Calculated properties

[r2SCAN+rVV10] Na6Ge2Se7 (#15): average electron effective mass = 0.40 m₀
[r2SCAN meta-GGA] VMg2Y3S8 (#166): average electron effective mass = 3.20 m₀
[r2SCAN meta-GGA] RuZnLiNa3O6 (#5): average electron effective mass = 3.90 m₀
[r2SCAN meta-GGA] RbSb2PO12S2 (#2): average electron effective mass = 1.60 m₀